According to PBE, Rb2PdBiAs [Amm2] has a calculated band gap of 0.39 eV. According to HSE06, a two-dimensional structure of NbBiSe<sub>4</sub> has a calculated band gap of 0.00 eV.